Simulation summary

1. amorphous InGaZnO4 of low density (4.75 g/cm³), O atom (bonded to 2 Ga and 2 Zn; 3.44 Å from the defect) at an O vacancy (charge +2; the missing O was bonded to 2 In and 2 Zn; nearest metals Zn at 1.9 Å, Zn at 2.3 Å, In at 2.3 Å, In at 3.0 Å and Zn at 3.3 Å): HSE06 on r2SCAN geometries (remark: such values missed their lab check; a learned potential made the glass; the structure isn't a minimum in HSE06; includes a lasting rearrangement of the glass) quadrupole coupling C_Q of ¹⁷O 3.25 MHz